r2SCAN run on hexagonal MoP [P-6m2, No. 187], Ru diffusing by the vacancy mechanism, on Mo's site, paired with a vacancy of Mo (remark: a structure wasn't relaxed in its final electronic state) finished: Bader charge of Ru (in the lowest state) = 0.08 e, magnetic moment of Ru (in the lowest state) = 0.0 μB, relaxation volume (in the lowest state) = -4.5 Å³, shortest Ru-P distance (in the lowest state) = 2.45 Å, shortest Ru-Mo distance (in the lowest state) = 3.14 Å
HSE06 run on tetragonal Ca4In2N [I4_1/amd, No. 141], r2SCAN structure finished: mean Fermi velocity = 6.20 ×10⁵ m/s